Calculated properties

When antipolar orthorhombic (Pbca) HfO2 with Ca on 3.12% of the cation sites and compensating vacancies on 1.56% of the O sites (clamped to the polar phase's (001) plane at +3% biaxial strain, in its own lowest orientation, one quasi-random Hf31CaO63 cell) is calculated with HSE06 on r2SCAN+rVV10 geometries (remark: not checked against measurements), the computed VBM–CBM gap (counting any defect levels) is 5.78 eV.
When the aqueous cleavage of the Si-O bond of SiH-O at a corner of the cage Si4O6, whose other corners bear H (a cluster model of hydrogen silsesquioxane) by water (3 further explicit waters, in pure water, associative path) is calculated with PBE0-D3(BJ)/SMD//B3LYP-D4 (remark: this method missed its lab check), the G(reactant complex) − G(separated reactants) at 25 °C is 25.6 kJ/mol, the free-energy difference at 25 °C (first intermediate, an adduct, minus separated reactants) is 21.2 kJ/mol, the free energy of intermediate 2 (an adduct) with respect to the isolated reactants at 25 °C is 46.6 kJ/mol and the ΔG of the product complex vs. separated reactants (25 °C) is -62.1 kJ/mol.
When the aqueous equilibrium [VOCl(H2O)4]⁺ ⇌ [VOCl(OH)(H2O)2] + H2O + H⁺ is calculated with r2SCAN-D4/SMD//B3LYP-D4 with 12 explicit outer waters (remark: the same calculation in ωB97M-V/SMD missed its lab check; the method's mean absolute error on like measurements is 2.6 log units), the acidity constant pK_a at 25 °C is 0.1.
We ran LAK on r2SCAN geometries on heavily Al-doped 4H-SiC (P6_3mc) with 6.25% substitution on the Si sublattice (3.0×10²¹ cm⁻³) (periodic array of neutral dopants, site beside 4 C (hexagonal), at the undoped r2SCAN lattice, site symmetry 3m, no spin-orbit coupling) (remark: the same calculation in HSE06 missed its lab check; another form is close in energy, and other methods may prefer it) and found that its c-axis optical effective mass of the pure host with the Fermi level rigidly shifted to give the same hole density is 1.07 m_0 and its optical (conductivity) effective mass of holes normal to the c axis (undoped host, RBA, same carrier density) is 1.15 m_0.
When an O vacancy near the interface of amorphous HfO2 on amorphous InGaZn4O7 (0.2 Å into the amorphous HfO2 from interface 1, total charge 0, reaction: the O vacancy + H2 → 2 H on its cations) is calculated with r²SCAN (remark: one path at one site in one model; more than one step, with one saddle converged; not checked against measurements), the energy of the transition state with respect to the neutral site plus free H₂ is 0.90 eV.
We ran HSE06 on r2SCAN geometries on an O atom (bonded to 1 In and 3 Zn; 3.50 Å from the defect) at an O vacancy holding one H (charge -1; as H on metal; the missing O was bonded to 1 In, 1 Ga and 2 Zn; nearest metals Zn at 2.0 Å, Ga at 2.0 Å, In at 2.1 Å, Zn at 2.3 Å and Zn at 3.4 Å) in amorphous mixed oxide of indium, gallium and zinc in the atomic proportions 1:1:2 (remark: such values missed their lab check; a learned potential made the glass; it may ionize in a larger cell; metals trap two of the electrons, and in HSE06 such forms are almost never as stable as charge +1) and found that its oxygen-17 quadrupolar coupling C_Q is 1.55 MHz.
We ran GGA-PBEsol on a single Mo adatom on Pt(1 ML, pseudomorphic)/Ru(0001) (remark: the same calculation in r2SCAN+rVV10 missed its lab check on metal adatoms; the added element's arrangement is assumed) and found that its adatom adsorption energy, E_ads = E(slab+atom) − E(slab) − E(atom) is -3.835 eV.
We ran r2SCAN+rVV10 on a 3-atom Ta cluster on bare monoclinic HfO2(-111) (lowest heaped or upright form) and found that its shortest Ta-Ta bond length in the cluster is 2.53 Å, its minimum distance to surface O atoms is 2.06 Å, its Σq_Bader over the cluster atoms is 0.77 e, its net Hirshfeld spin moment of the cluster is 0.7 μB and its cluster–support adhesion energy, E_adh (gas-phase cluster fixed in the adsorbed geometry as reference, positive for binding) is 5.30 eV.